First-principles data

Within PET-OMat-S (machine-learned potential), Sr3Ca3Pt3Ag2Au (C2) (+1.2% biaxial strain in the (100) plane) is found to have an atomic volume of 27.3 Å^3/atom.